Relaxed structures from a DFT study of interstitial Cu in Zn2SnO4 (P4122)

They can include metastable forms and reference structures, such as a clean host or a free molecule. Learned potentials proposed many of the starting structures, and made any amorphous part.

A periodic cell (CuO64Sn16Zn32, charge +2, net moment 1 μB), relaxed in HSE06 with forces of up to 0.13 eV/Å left:
113
Lattice="6.133 6.133 -8.6148 6.133 -6.133 -8.6148 -6.133 6.133 -8.6148" pbc="T T T"
Zn 4.726 6.095 -23.79
O 4.531 3.222 -21.619
Zn 6.131 4.726 -21.618
O 7.639 3.214 -21.411
O 4.54 5.967 -21.21
O 2.792 4.564 -19.532
Sn 7.577 3.03 -19.363
O 2.914 1.571 -19.275
O 6.204 1.563 -19.3
O 9.055 1.573 -19.262
O 2.952 7.706 -19.274
O 6.183 4.55 -19.151
Zn 4.426 5.507 -19.192
O 4.593 6.232 -17.355
O 1.561 0.065 -17.254
O 7.701 0.071 -17.251
O 1.579 2.912 -17.306
O 7.728 2.952 -17.286
Cu 5.69 4.458 -17.282
O 1.58 6.196 -17.272
O 1.575 9.053 -17.304
O 10.682 0.073 -17.201
Zn 6.111 1.312 -17.181
Zn 0 1.375 -17.221
Sn 3.059 1.429 -17.216
Sn 9.193 1.44 -17.203
Zn -0.008 7.498 -17.213
Sn 3.042 7.584 -17.202
O 4.529 0.03 -17.141
O 4.612 2.815 -17.05
Zn 1.579 4.564 -16.151
Zn 1.548 10.708 -16.15
O 5.973 4.538 -15.374
O 3.207 7.657 -15.152
Zn 4.728 -0.043 -15.056
O -0.101 1.507 -15.067
O 3.163 1.543 -15.135
O 6.05 1.529 -15.057
O 9.361 1.559 -15.13
Sn -1.402 3.046 -15.053
Zn -1.346 6.118 -15.05
O -0.07 7.7 -15.109
Sn -1.452 9.169 -15.06
O 9.355 -1.548 -14.988
Sn 4.65 2.974 -14.993
O -0.041 4.538 -15.001
O 3.227 4.531 -14.954
Zn 4.71 6.138 -14.982
O -0.108 10.695 -15.027
Zn 1.534 1.523 -13.963
Zn 7.686 1.55 -13.976
Zn 1.539 7.673 -13.975
O 4.5 -2.962 -12.993
Sn 9.105 -1.483 -12.969
O -1.573 3.24 -13.002
O 4.598 3.221 -12.97
Sn 3.041 -1.463 -12.896
Zn 6.089 -1.397 -12.899
O 4.518 -0.087 -12.948
O 7.664 -0.083 -12.889
Sn -3.069 4.713 -12.888
Sn 3.049 4.681 -12.902
Zn -0.004 4.775 -12.898
O 4.571 6.028 -12.942
O -1.583 6.08 -12.946
O 7.668 -2.978 -12.836
O 1.526 -0.11 -12.824
O 1.599 3.18 -12.81
O 7.7 3.22 -12.822
Zn 6.1 4.732 -12.77
O 1.577 6.061 -12.845
Zn 4.581 1.526 -11.812
Zn -1.53 1.716 -11.841
Zn -1.562 7.706 -11.808
Zn 4.572 7.672 -11.81
Sn 7.543 -3.099 -10.756
O 2.895 -1.601 -10.836
O 6.157 -1.616 -10.816
Zn 1.447 0.008 -10.754
Zn 7.44 -0.034 -10.765
Sn 7.58 3.044 -10.751
Sn 1.448 3.062 -10.754
O -3.208 4.534 -10.842
O 0.069 4.542 -10.8
O 2.928 4.538 -10.845
O 6.217 4.539 -10.751
O 6.195 -4.597 -10.702
O 0.084 1.56 -10.705
O 6.206 1.558 -10.699
Zn 1.375 6.117 -10.738
O 2.93 1.57 -10.648
Zn 4.565 -1.572 -9.669
Zn -1.56 4.568 -9.67
Zn 4.567 4.558 -9.67
O 1.578 2.924 -8.686
O 1.56 0.062 -8.628
Sn 3.068 1.437 -8.586
Zn 0.012 1.471 -8.582
O 4.547 -3.214 -8.49
O 4.544 0.053 -8.535
O -1.604 2.921 -8.493
O 4.544 2.917 -8.501
Zn 1.783 -1.538 -7.491
Zn 1.523 4.576 -7.525
O -0.113 1.534 -6.506
O 3.184 1.585 -6.532
Sn -1.462 3.046 -6.432
O -0.09 4.527 -6.386
O 3.269 -1.586 -6.32
O -2.964 4.509 -6.334
Zn 1.523 1.522 -5.379
O 1.524 -0.115 -4.274
Zn 1.393 -0.016 -2.11

A periodic cell (CuO64Sn16Zn32, charge +1), relaxed in HSE06 with forces of up to 0.14 eV/Å left:
113
Lattice="6.133 6.133 -8.6148 6.133 -6.133 -8.6148 -6.133 6.133 -8.6148" pbc="T T T"
Zn 4.747 6.125 -23.75
O 6.044 4.573 -23.629
O 4.53 3.214 -21.634
Zn 6.206 4.721 -21.609
O 7.747 3.166 -21.449
O 4.543 6.019 -21.311
O 2.872 4.592 -19.536
O 6.328 4.606 -19.536
Sn 7.589 3.053 -19.376
O 6.208 1.58 -19.319
O 9.061 1.572 -19.27
Zn 4.648 5.46 -19.296
O 2.927 7.753 -19.29
O 2.935 1.582 -19.245
O 4.566 6.326 -17.437
O 7.701 0.07 -17.265
O 1.604 2.926 -17.286
O 7.718 2.929 -17.309
O 1.593 6.213 -17.262
O 1.565 9.086 -17.308
O 1.547 0.059 -17.248
O 10.688 0.077 -17.191
Sn 3.049 1.393 -17.172
Zn 6.13 1.356 -17.204
Sn 9.19 1.441 -17.216
Cu 4.41 4.538 -17.157
Sn 3.032 7.635 -17.218
O 4.549 0.026 -17.14
O 4.588 2.74 -16.992
Zn 1.559 4.581 -16.13
Zn 7.659 4.572 -16.138
O 3.24 7.65 -15.169
Zn 4.77 -0.055 -15.061
O 3.189 1.524 -15.099
O 6.088 1.508 -15.054
O -0.103 1.556 -15.081
O 9.364 1.561 -15.143
Sn -1.442 3.08 -15.075
Zn -1.378 6.133 -15.063
O -0.06 7.706 -15.119
Sn -1.435 9.183 -15.068
O 9.365 -1.547 -15.001
O 6.026 4.527 -14.982
O -0.069 4.563 -15.018
Sn 4.707 2.95 -14.924
O 3.229 4.513 -14.937
Zn 4.757 6.14 -14.92
Zn 1.541 1.547 -13.974
Zn 7.716 1.552 -13.971
Zn 1.567 7.662 -13.99
O 4.565 -2.963 -13.009
Sn 9.135 -1.47 -12.98
O -1.581 3.258 -13.021
O -1.583 6.089 -12.965
Sn 3.085 -1.471 -12.912
Zn 6.124 -1.413 -12.89
O 1.612 -0.086 -12.889
O 4.572 -0.102 -12.949
O 7.685 -0.081 -12.889
O 4.542 3.177 -12.915
Sn 3.054 4.676 -12.878
Zn 6.133 4.745 -12.874
Zn -0.007 4.775 -12.91
O 4.552 6.044 -12.899
O 1.575 6.053 -12.855
O 7.698 -2.965 -12.822
O 1.575 3.198 -12.81
O 7.723 3.212 -12.822
Zn -1.562 1.732 -11.852
Zn 4.581 1.5 -11.796
Zn -1.56 7.71 -11.814
O 2.964 -1.613 -10.855
O -3.21 4.557 -10.861
O 6.213 -1.593 -10.793
Zn 1.499 0.012 -10.785
Zn 7.502 -0.007 -10.772
Sn 1.434 3.064 -10.756
Sn 7.562 3.076 -10.764
O 2.914 4.54 -10.828
O 0.062 4.552 -10.807
O 6.204 4.564 -10.797
Zn 1.371 6.132 -10.751
O 6.219 -4.56 -10.69
Sn 7.595 -3.076 -10.738
O 0.072 1.561 -10.735
O 2.926 1.573 -10.65
O 6.216 1.563 -10.696
Zn 4.589 -1.566 -9.675
Zn -1.564 4.58 -9.685
Zn 4.573 4.572 -9.68
O 1.571 0.068 -8.652
O 1.577 2.922 -8.694
Zn 6.127 -4.738 -8.606
Zn 0.038 1.424 -8.598
Sn 3.067 1.431 -8.59
Zn 6.127 1.367 -8.607
O 4.552 -3.213 -8.508
O 4.56 0.065 -8.547
O -1.588 2.936 -8.508
O 4.545 2.924 -8.508
Zn -4.57 4.581 -7.511
Zn 1.544 4.58 -7.545
O -0.083 1.524 -6.516
O 3.196 1.595 -6.539
Sn -1.43 3.041 -6.452
O 3.192 -1.584 -6.365
O -2.922 4.503 -6.354
O -0.053 4.515 -6.393
Zn 1.549 1.542 -5.377
Sn 3.056 -1.407 -4.309
O 1.553 -0.065 -4.243
Zn -1.547 1.559 -3.179
Zn 1.39 0.003 -2.13

A periodic cell (CuO64Sn16Zn32, net moment 1 μB), relaxed in HSE06 with forces of up to 0.20 eV/Å left:
113
Lattice="6.133 6.133 -8.6148 6.133 -6.133 -8.6148 -6.133 6.133 -8.6148" pbc="T T T"
Zn 4.742 6.155 -23.683
O 6.065 4.586 -23.649
O 4.533 3.201 -21.643
O 4.552 6.065 -21.589
O 7.689 3.2 -21.464
Sn 3.059 4.699 -21.524
Zn 6.125 4.758 -21.538
Zn 4.578 7.675 -20.444
O 2.933 4.542 -19.468
Sn 7.558 3.065 -19.395
O 6.195 4.562 -19.445
O 2.935 1.578 -19.279
O 6.209 1.571 -19.315
O 9.067 1.603 -19.293
O 2.93 7.712 -19.279
Zn 4.591 4.574 -18.304
O 1.581 0.078 -17.282
O 7.713 0.083 -17.279
O 1.612 2.913 -17.331
O 7.73 2.95 -17.326
O 1.568 6.187 -17.269
O 1.573 9.063 -17.319
O 4.578 0.067 -17.167
O 10.692 0.087 -17.175
Zn 0.005 1.381 -17.226
Sn 3.09 1.429 -17.217
Zn 6.146 1.386 -17.221
Sn 9.199 1.454 -17.23
O 4.559 6.193 -17.169
Sn 3.068 7.562 -17.225
O 4.562 2.933 -17.121
Cu -0.449 5.39 -16.459
Zn 1.825 4.488 -16.185
O 3.217 1.6 -15.16
O 9.339 1.613 -15.164
O 3.186 7.717 -15.171
Zn 4.756 -0.006 -15.07
O 6.088 1.548 -15.121
O -0.072 1.56 -15.129
Sn 4.749 3.048 -15.055
Sn -1.428 3.06 -15.056
Zn 4.784 6.123 -15.072
O -0.141 7.713 -15.125
Sn -1.457 9.273 -15.094
O 9.321 -1.554 -14.98
O 0.104 4.424 -14.985
O 3.299 4.56 -14.96
O 6.11 4.551 -15.009
Zn -1.629 6.383 -14.714
Zn 7.702 1.538 -13.989
Zn 1.56 1.57 -14.001
Zn 1.54 7.686 -14.008
O 4.53 -2.929 -13.018
Sn 3.038 -1.439 -12.963
O 4.547 -0.082 -12.973
O -1.559 3.206 -13.001
O 4.571 3.204 -13
O 4.583 6.066 -12.965
Zn 6.127 -1.389 -12.935
O 1.558 -0.064 -12.888
O 7.699 -0.075 -12.859
Sn -3.062 4.654 -12.873
Zn 0.032 4.739 -12.898
Sn 3.091 4.699 -12.904
Zn 6.149 4.757 -12.914
O 1.584 6.063 -12.877
O 7.723 -2.936 -12.835
O 1.6 3.216 -12.827
O 7.739 3.193 -12.833
O -1.563 6.047 -12.829
Zn 4.573 1.542 -11.84
Zn -1.554 7.745 -11.781
O 2.881 -1.584 -10.909
O 2.928 4.566 -10.855
Sn 7.588 -3.077 -10.779
O 6.216 -1.592 -10.846
Zn 1.371 0.01 -10.786
Zn 7.497 0.002 -10.763
Sn 1.431 3.074 -10.769
Sn 7.593 3.074 -10.779
O -3.192 4.537 -10.83
O 0.079 4.57 -10.81
O 6.221 4.567 -10.818
Zn 1.398 6.14 -10.766
O 6.208 -4.557 -10.714
O 0.064 1.577 -10.711
O 2.902 1.611 -10.711
O 6.226 1.597 -10.744
Zn 4.518 -1.668 -9.881
Zn -1.536 4.574 -9.672
Zn 4.58 4.623 -9.716
O 4.552 0.162 -8.955
O 1.584 0.075 -8.668
Sn 3.044 1.468 -8.66
Zn 6.118 1.594 -8.669
O 1.575 2.944 -8.708
Zn -0.004 1.383 -8.62
O 4.548 -3.186 -8.522
O -1.588 2.92 -8.52
O 4.533 2.964 -8.533
Zn 1.586 -1.545 -7.535
Zn -4.575 4.597 -7.545
Zn 1.539 4.592 -7.542
O 3.167 1.624 -6.581
O -0.079 1.569 -6.515
Sn -1.451 3.059 -6.462
O -0.078 4.549 -6.407
O -2.933 4.551 -6.392
O 3.271 -1.512 -6.334
Zn 1.509 1.559 -5.364
O 1.606 -0.074 -4.25
Zn -1.554 1.557 -3.235
Zn 1.388 0.005 -2.145

A periodic cell (CuO64Sn16Zn32, charge +2, net moment 1 μB), relaxed in DD-RSH-CAM:
113
Lattice="6.133 6.133 -8.6148 6.133 -6.133 -8.6148 -6.133 6.133 -8.6148" pbc="T T T"
Zn 4.715 6.098 -23.804
O 4.519 3.222 -21.634
Zn 6.133 4.714 -21.626
O 7.646 3.215 -21.399
O 4.534 5.954 -21.213
O 2.792 4.56 -19.545
Sn 7.577 3.037 -19.363
O 2.914 1.582 -19.261
O 6.217 1.572 -19.301
O 9.051 1.59 -19.25
O 2.961 7.706 -19.264
O 6.194 4.553 -19.154
Zn 4.432 5.516 -19.214
O 4.595 6.234 -17.365
O 1.566 0.083 -17.253
O 1.59 2.91 -17.318
O 7.722 2.962 -17.3
Cu 5.67 4.46 -17.286
O 1.588 6.211 -17.27
O 1.593 9.046 -17.316
O 7.704 0.093 -17.248
O 10.672 0.097 -17.203
Zn 6.105 1.316 -17.182
Zn -0.001 1.39 -17.225
Sn 3.058 1.432 -17.211
Sn 9.186 1.455 -17.203
Zn -0.003 7.512 -17.212
Sn 3.051 7.581 -17.205
O 4.521 0.042 -17.141
O 4.601 2.805 -17.033
Zn 1.573 4.567 -16.15
Zn 1.545 10.71 -16.155
O 5.958 4.534 -15.369
O 3.211 7.658 -15.165
Zn 4.713 -0.044 -15.052
O -0.118 1.52 -15.073
O 6.031 1.532 -15.052
O 3.165 1.552 -15.141
O 9.355 1.576 -15.145
Sn -1.413 3.05 -15.054
Zn -1.359 6.12 -15.05
O -0.087 7.707 -15.108
Sn -1.461 9.172 -15.062
O 9.354 -1.554 -14.978
Sn 4.647 2.976 -14.991
O -0.059 4.535 -15.003
Zn 4.705 6.138 -14.969
O -0.124 10.69 -15.031
O 3.227 4.519 -14.939
Zn 1.528 1.518 -13.965
Zn 7.677 1.539 -13.974
Zn 1.532 7.662 -13.975
O 4.488 -2.965 -13.005
Sn 9.107 -1.49 -12.971
O -1.58 3.244 -13.016
O 4.59 3.221 -12.982
Sn 3.039 -1.472 -12.899
Zn 6.087 -1.417 -12.902
O 4.513 -0.109 -12.946
O 7.666 -0.107 -12.895
Sn -3.068 4.704 -12.887
Sn 3.051 4.671 -12.898
Zn -0.001 4.761 -12.897
O 4.567 6.008 -12.934
O -1.585 6.06 -12.945
O 7.679 -2.975 -12.823
O 1.532 -0.128 -12.829
O 1.609 3.18 -12.796
O 7.716 3.214 -12.805
Zn 6.103 4.718 -12.755
O 1.584 6.042 -12.843
Zn 4.588 1.518 -11.813
Zn -1.52 1.719 -11.849
Zn -1.56 7.698 -11.81
Zn 4.577 7.668 -11.807
O -3.204 4.521 -10.852
O 2.93 4.529 -10.854
Sn 7.551 -3.096 -10.756
O 2.89 -1.607 -10.85
O 6.171 -1.622 -10.813
Zn 1.46 0.012 -10.756
Zn 7.448 -0.037 -10.766
Sn 1.458 3.064 -10.752
O 0.088 4.537 -10.796
O 6.212 -4.588 -10.702
O 0.098 1.567 -10.707
O 6.227 1.563 -10.702
Sn 7.594 3.041 -10.748
O 6.237 4.53 -10.745
Zn 1.388 6.122 -10.738
O 2.93 1.579 -10.637
Zn 4.568 -1.563 -9.669
Zn -1.554 4.57 -9.667
Zn 4.573 4.566 -9.666
O 1.589 2.924 -8.699
O 1.568 0.08 -8.627
Sn 3.069 1.446 -8.587
Zn 0.016 1.48 -8.581
O 4.53 -3.21 -8.478
O 4.541 0.075 -8.538
O -1.607 2.91 -8.482
O 4.535 2.917 -8.488
Zn 1.772 -1.525 -7.481
Zn 1.517 4.584 -7.527
O -0.126 1.54 -6.501
O 3.183 1.595 -6.543
Sn -1.473 3.044 -6.433
O -0.109 4.518 -6.389
O 3.268 -1.59 -6.308
O -2.966 4.495 -6.325
Zn 1.519 1.516 -5.372
O 1.532 -0.132 -4.266
Zn 1.405 -0.016 -2.106

A periodic cell (CuO64Sn16Zn32, charge +1), relaxed in DD-RSH-CAM:
113
Lattice="6.133 6.133 -8.6148 6.133 -6.133 -8.6148 -6.133 6.133 -8.6148" pbc="T T T"
Zn 4.734 6.123 -23.762
O 6.028 4.568 -23.631
O 4.521 3.213 -21.647
Zn 6.208 4.709 -21.608
O 7.756 3.168 -21.437
O 4.54 6.002 -21.297
O 2.877 4.585 -19.543
O 6.341 4.603 -19.537
Sn 7.594 3.057 -19.376
O 6.225 1.586 -19.323
O 9.061 1.584 -19.261
Zn 4.654 5.469 -19.296
O 2.93 7.76 -19.282
O 2.936 1.59 -19.233
O 4.562 6.34 -17.445
O 7.705 0.093 -17.263
O 1.618 2.924 -17.297
O 7.725 2.932 -17.322
O 1.6 6.23 -17.26
O 1.58 9.082 -17.321
O 1.552 0.078 -17.247
O 10.679 0.097 -17.194
Sn 3.052 1.398 -17.171
Zn 6.126 1.371 -17.203
Sn 9.188 1.454 -17.216
Cu 4.42 4.536 -17.162
Zn -0.002 7.516 -17.221
Sn 3.039 7.635 -17.223
O 4.542 0.039 -17.14
O 4.582 2.732 -16.972
Zn 1.547 4.584 -16.13
Zn 7.655 4.581 -16.14
O 9.358 1.572 -15.156
O 3.242 7.659 -15.18
Zn 4.756 -0.056 -15.058
O 3.186 1.529 -15.106
O -0.12 1.563 -15.085
Sn -1.455 3.078 -15.076
Zn -1.392 6.135 -15.064
O -0.077 7.714 -15.119
Sn -1.444 9.187 -15.068
O 9.365 -1.552 -14.986
O 6.067 1.511 -15.045
O 6.004 4.521 -14.986
O -0.09 4.557 -15.02
Sn 4.695 2.95 -14.925
O 3.227 4.503 -14.928
Zn 4.747 6.147 -14.904
Zn 1.535 1.536 -13.974
Zn 7.706 1.542 -13.968
Zn 1.559 7.657 -13.987
O 4.555 -2.965 -13.021
Sn 9.142 -1.476 -12.974
O -1.592 3.26 -13.036
O -1.59 6.068 -12.966
Sn 3.088 -1.482 -12.913
Zn 6.126 -1.429 -12.892
O 1.62 -0.107 -12.891
O 4.569 -0.124 -12.945
O 7.691 -0.103 -12.889
O 4.532 3.177 -12.929
Sn 3.052 4.666 -12.88
Zn 6.133 4.726 -12.872
Zn -0.009 4.762 -12.911
O 1.579 6.033 -12.857
O 4.546 6.022 -12.895
O 7.712 -2.962 -12.808
O 1.584 3.195 -12.798
O 7.73 3.212 -12.808
Zn -1.554 1.734 -11.858
Zn 4.589 1.495 -11.799
Zn -1.555 7.702 -11.816
O 2.965 -1.621 -10.866
O -3.209 4.548 -10.87
O 6.231 -1.599 -10.791
Zn 1.512 0.011 -10.787
Zn 7.511 -0.008 -10.771
Sn 1.441 3.065 -10.756
Sn 7.574 3.076 -10.765
O 0.078 4.545 -10.808
O 2.913 4.531 -10.841
O 6.221 4.557 -10.794
Zn 1.383 6.133 -10.751
O 6.237 -4.551 -10.69
Sn 7.605 -3.072 -10.737
O 0.089 1.565 -10.738
O 6.233 1.571 -10.696
O 2.927 1.583 -10.642
Zn 4.595 -1.558 -9.673
Zn -1.558 4.585 -9.681
Zn 4.577 4.579 -9.683
O 1.578 0.09 -8.651
O 1.586 2.922 -8.707
Zn 6.125 -4.724 -8.609
O 4.556 0.088 -8.55
Zn 0.036 1.433 -8.599
Sn 3.068 1.443 -8.592
O 4.541 -3.211 -8.497
O -1.595 2.934 -8.494
O 4.535 2.928 -8.495
Zn -4.576 4.585 -7.517
Zn 1.539 4.59 -7.546
O 3.197 1.605 -6.55
O -0.097 1.534 -6.512
Sn -1.436 3.044 -6.451
O 3.19 -1.591 -6.352
O -0.069 4.51 -6.395
O -2.924 4.492 -6.345
Zn 1.547 1.537 -5.372
Sn 3.052 -1.417 -4.307
O 1.557 -0.084 -4.244
Zn -1.541 1.551 -3.179
Zn 1.398 0.004 -2.13

A periodic cell (CuO64Sn16Zn32, net moment 1 μB), relaxed in DD-RSH-CAM with forces of up to 0.16 eV/Å left:
113
Lattice="6.133 6.133 -8.6148 6.133 -6.133 -8.6148 -6.133 6.133 -8.6148" pbc="T T T"
O 6.046 4.577 -23.651
Zn 4.732 6.154 -23.686
O 4.526 3.2 -21.654
O 4.545 6.047 -21.588
O 7.697 3.201 -21.455
Zn 6.124 4.746 -21.54
Zn 4.584 7.668 -20.444
O 2.931 4.534 -19.482
Sn 7.567 3.067 -19.397
O 6.21 4.556 -19.444
O 2.937 1.587 -19.269
O 6.229 1.578 -19.315
O 9.067 1.614 -19.281
O 2.929 7.717 -19.269
Zn 4.594 4.579 -18.304
O 1.588 0.094 -17.28
O 7.723 0.104 -17.279
O 1.621 2.914 -17.341
O 7.739 2.952 -17.338
O 1.568 6.199 -17.265
O 1.576 9.061 -17.326
O 4.571 0.085 -17.169
O 10.688 0.108 -17.179
Zn 0.007 1.394 -17.224
Sn 3.087 1.438 -17.221
Zn 6.148 1.396 -17.221
Sn 9.205 1.468 -17.229
O 4.548 6.209 -17.17
Sn 3.061 7.57 -17.223
O 4.556 2.931 -17.107
Cu -0.433 5.385 -16.467
Zn 1.818 4.487 -16.174
O 3.221 1.609 -15.173
O 9.337 1.623 -15.175
O 3.186 7.724 -15.181
Zn 4.746 -0.006 -15.071
O -0.087 1.565 -15.128
O 6.07 1.557 -15.12
Sn -1.433 3.059 -15.058
Sn 4.74 3.053 -15.051
Zn 4.772 6.124 -15.071
O -0.159 7.712 -15.124
Sn -1.465 9.267 -15.094
O 9.322 -1.563 -14.974
O 0.088 4.415 -14.974
O 6.095 4.547 -15.01
O 3.299 4.553 -14.947
Zn -1.637 6.376 -14.721
Zn 7.695 1.534 -13.989
Zn 1.557 1.562 -14.003
Zn 1.534 7.678 -14.007
O 4.521 -2.928 -13.033
Sn 3.038 -1.448 -12.962
O 4.541 -0.099 -12.973
O -1.572 3.204 -13.012
O 4.566 3.206 -13.009
O 4.575 6.049 -12.963
Zn 6.126 -1.4 -12.938
Sn 9.194 -1.445 -12.915
O 1.563 -0.082 -12.89
O 7.706 -0.093 -12.864
Sn -3.059 4.65 -12.874
Zn 0.036 4.726 -12.896
Sn 3.092 4.686 -12.901
Zn 6.149 4.747 -12.913
O 1.595 6.047 -12.875
O 7.729 -2.934 -12.822
O 1.609 3.215 -12.819
O 7.746 3.195 -12.818
O -1.566 6.031 -12.83
Zn 4.575 1.538 -11.843
Zn -1.547 7.734 -11.778
O 2.883 -1.59 -10.92
O 2.932 4.559 -10.863
Sn 7.595 -3.079 -10.775
O 6.234 -1.596 -10.847
Zn 1.38 0.009 -10.789
Zn 7.51 0.003 -10.766
Sn 1.441 3.078 -10.776
Sn 7.598 3.068 -10.771
O -3.196 4.527 -10.841
O 0.094 4.564 -10.808
O 6.24 4.561 -10.817
Zn 1.411 6.138 -10.764
O 6.224 -4.55 -10.714
O 0.082 1.585 -10.713
O 2.902 1.617 -10.695
O 6.237 1.599 -10.746
Zn 4.523 -1.649 -9.886
Zn -1.533 4.58 -9.673
Zn 4.587 4.63 -9.713
O 4.54 0.179 -8.945
O 1.586 0.095 -8.67
Sn 3.044 1.477 -8.652
Zn 6.111 1.6 -8.676
O 1.582 2.945 -8.723
Zn -0.009 1.393 -8.62
O 4.541 -3.179 -8.51
O -1.6 2.918 -8.511
O 4.522 2.964 -8.523
Zn 1.579 -1.536 -7.538
Zn -4.583 4.603 -7.544
Zn 1.535 4.601 -7.545
O 3.167 1.632 -6.588
O -0.095 1.575 -6.514
Sn -1.459 3.059 -6.466
O -2.933 4.542 -6.381
O -0.094 4.543 -6.413
O 3.275 -1.52 -6.322
Zn 1.502 1.556 -5.362
O 1.612 -0.091 -4.25
Zn -1.548 1.553 -3.235
Zn 1.4 0.007 -2.143

A periodic cell (CuO64Sn16Zn32, charge +3), relaxed in HSE06 with forces of up to 0.11 eV/Å left:
113
Lattice="6.133 6.133 -8.6148 6.133 -6.133 -8.6148 -6.133 6.133 -8.6148" pbc="T T T"
Zn 4.667 6.205 -23.673
O 4.569 3.22 -21.653
O 4.588 6.044 -21.637
Zn 6.113 4.766 -21.418
O 7.669 3.22 -21.339
O 2.929 4.575 -19.508
O 6.201 4.569 -19.358
O 2.933 7.72 -19.353
O 2.897 1.638 -19.317
O 9.052 1.583 -19.265
Sn 7.582 3.095 -19.285
Zn 4.547 4.6 -18.289
O 1.543 0.223 -17.417
O 1.591 2.998 -17.353
O 1.548 9.081 -17.421
O 7.693 0.068 -17.26
Sn 3.075 1.521 -17.262
O 7.687 2.878 -17.276
O 1.537 6.249 -17.328
Sn 3.052 7.58 -17.31
O 4.534 0.095 -17.187
Zn 6.142 1.377 -17.179
Sn 9.218 1.415 -17.229
O 4.59 2.933 -17.158
O 10.72 0.037 -17.139
O 4.515 6.214 -17.125
Zn 1.557 4.639 -16.157
Zn 7.686 4.563 -16.12
O 3.208 1.57 -15.201
O 9.343 1.592 -15.177
O 2.977 7.865 -15.219
Zn 4.798 0.074 -15.095
O -0.072 1.535 -15.14
O 6.071 1.599 -15.124
Sn -1.418 3.058 -15.086
Sn 4.686 3.076 -15.082
Zn -1.412 6.052 -15.113
Zn 4.734 6.08 -15.071
Sn -1.479 9.182 -15.081
O 0.224 10.377 -15.056
O 9.398 -1.567 -15.02
O -0.061 4.559 -15.024
O 3.2 4.55 -14.977
O 6.059 4.556 -15.026
Cu 1.564 9.05 -14.978
O 0.142 7.838 -14.925
Zn 1.562 1.523 -14.011
Zn 7.698 1.58 -14.012
O 4.502 -2.916 -13.06
O 4.512 -0.092 -13.073
Zn 6.122 -1.381 -12.962
O -1.567 3.2 -13.025
O 4.561 3.184 -13.029
Zn 6.138 4.768 -12.952
O -1.509 6.094 -13.016
O 4.53 6.058 -12.998
Zn 0.73 7.518 -13.046
O 7.717 -2.91 -12.874
Sn 3.05 -1.449 -12.869
Sn 9.196 -1.434 -12.942
O 1.56 -0.101 -12.863
O 7.705 -0.078 -12.94
O 7.74 3.239 -12.892
Zn 0.002 4.585 -12.883
Sn 3.083 4.636 -12.901
Sn -3.035 4.717 -12.936
O 1.611 3.128 -12.806
O 1.536 5.878 -12.727
Zn 4.55 1.54 -11.898
Zn -1.522 1.555 -11.857
Zn 4.531 7.684 -11.873
Zn -1.693 7.703 -11.839
O 0.122 7.687 -10.974
O 6.183 -1.529 -10.873
Sn 7.58 3.078 -10.868
O -3.194 4.566 -10.892
O 6.17 -4.505 -10.768
Sn 7.542 -3.019 -10.795
O 2.943 -1.578 -10.822
Zn 7.529 0.014 -10.839
O 6.209 1.58 -10.83
O 0.075 4.489 -10.764
O 2.963 4.481 -10.829
O 6.219 4.58 -10.842
Zn 1.395 -0.004 -10.735
O 0.072 1.537 -10.69
O 2.949 1.535 -10.658
Sn 1.459 3.016 -10.747
Zn 1.408 6.023 -10.666
Zn 4.607 -1.561 -9.687
Zn -1.562 4.579 -9.698
Zn 4.601 4.561 -9.705
Zn 6.095 1.372 -8.81
Zn 6.1 -4.659 -8.665
O 1.61 2.898 -8.673
O 1.58 0.054 -8.626
Zn -0.005 1.348 -8.607
Sn 3.069 1.411 -8.609
O 4.549 -3.208 -8.529
O 4.598 0.072 -8.531
O -1.618 2.925 -8.528
O 4.615 2.873 -8.502
Zn -4.657 4.745 -7.954
Zn 1.531 4.556 -7.553
O -0.132 1.547 -6.506
O 3.259 1.545 -6.538
Sn -1.464 3.044 -6.487
O -0.153 4.569 -6.46
O 3.228 -1.59 -6.377
O -3.262 4.263 -6.383
Zn 1.528 1.561 -5.396
O 1.596 -0.055 -4.293
Zn 1.343 0.064 -2.25
